{"compound": "pre-perovskite TiPbO₃", "system": "interstitial hydrogen atom", "method": "HSE", "E(0/+) - E_VBM [eV]": 3.05, "E_CBM - E(0/+) [eV]": 0.46, "E(−/0) - E_VBM [eV]": 3.20, "E_CBM - E(−/0) [eV]": 0.32}
{"compound": "CuGaTeSe", "space_group": "Cc", "system": "Ga on Cu's site", "method": "HSE", "remark": "further charges may be stable", "E(0/2+) - E_VBM [eV]": 0.86, "E_CBM - E(0/2+) [eV]": 0.50}